| formula | space group | method | result |
|---|---|---|---|
| Cu3Se8 | R-3 | r2SCAN meta-GGA | plasma energy ħω_p 3.53 eV; root mean square (RMS) electron velocity on the Fermi surface 3.56 ×10⁵ m/s; ρλ 15.1 ×10⁻¹⁶ Ω m²; ωp,min 3.40 eV; largest principal plasma frequency 3.59 eV; product of resistivity and electron mean free path along the most favourable axis 14.7 ×10⁻¹⁶ Ω m² |
| Pd2CuAg2 | C2/c | r2SCAN meta-GGA | absorption cross section per unit volume of a small sphere in water from 400 to 700 nm 20 μm²/μm³; absorption cross section per unit volume of a small sphere in water from 700 to 1350 nm 5.9 μm²/μm³ |